## trigonal Pb₄Ta₂O₉ in No. 143
r2SCAN results
ΔEf: -2.08 eV atom⁻¹

## RbCoS2 in R-3m
r2SCAN+rVV10 results
ΔEf: -0.78 eV atom⁻¹

## monoclinic ScZr₂Po₄Te₂ in No. 12
r2SCAN+rVV10 results
ΔEf: -0.90 eV atom⁻¹

## K3AsSe3 in P213
r2SCAN+rVV10 results
ΔEf: -1.07 eV atom⁻¹

## cubic Na₃ScF₆ (sodium hexafluoroscandate) in No. 225
r2SCAN results
ΔEf: -3.40 eV atom⁻¹

## tetragonal NdNi₂GeSi in No. 107
r2SCAN results
ΔEf: -0.77 eV atom⁻¹

## orthorhombic CaAsO₂I in No. 63
r2SCAN results
ΔEf: -1.87 eV atom⁻¹

## monoclinic RbK₃S₄ in No. 5
r2SCAN+rVV10 results
ΔEf: -1.09 eV atom⁻¹

## trigonal W₂SeS₃ in No. 164
r2SCAN+rVV10 results
ΔEf: -0.83 eV atom⁻¹

## orthorhombic Y₄Co₂Ni₂Sn in No. 71
r2SCAN results
ΔEf: -0.35 eV atom⁻¹

## rhombohedral Ac₂BiI₂ in No. 166
r2SCAN+rVV10 results
ΔEf: -1.51 eV atom⁻¹

## Ho3Ru2Pt in P-3m1
PBEsol results
ΔEf: -0.65 eV atom⁻¹

## rhombohedral Ti₃Cd₂C₂ in No. 166
r2SCAN results
ΔEf: -0.70 eV atom⁻¹

## ScW3N6 in P63/mcm
r2SCAN results
ΔEf: -0.69 eV atom⁻¹

## cubic Y₃ScH in No. 221
r2SCAN+rVV10 results
ΔEf: -0.12 eV atom⁻¹

## orthorhombic Os₃IrB₄ in No. 25
r2SCAN results
ΔEf: -0.24 eV atom⁻¹

## monoclinic LaYAl₂O₆ in No. 14
r2SCAN results
ΔEf: -3.61 eV atom⁻¹

## U2RhGa8 in P4/mmm
r2SCAN results
ΔEf: -0.49 eV atom⁻¹

## InAlI4 in C2/m
HSE06+D3 results
ΔEf: -0.56 eV atom⁻¹

## tetragonal Pb₂InBr₅ in No. 140
r2SCAN+rVV10 results
ΔEf: -0.98 eV atom⁻¹

## rhombohedral Ni₄Ga₃Ge in No. 146
r2SCAN results
ΔEf: -0.36 eV atom⁻¹

## hexagonal Sr₂Au₃TaO₆ in No. 182
r2SCAN results
ΔEf: -2.05 eV atom⁻¹

## La2Ir3Ga in R-3m
r2SCAN results
ΔEf: -0.80 eV atom⁻¹

## monoclinic RaPdP in No. 14
PBEsol results
ΔEf: -0.91 eV atom⁻¹